Computed values

formula  symmetry  functional  remark  energy of mixing from NaTaO3 and NaNbO3 in the Pm-3m structure [meV/atom]
Nb2TaNa3O9  P-3m1  MACE-MPA-0 (machine-learned potential)  doubtful: the cell and its end members may not have kept one structure  -1.367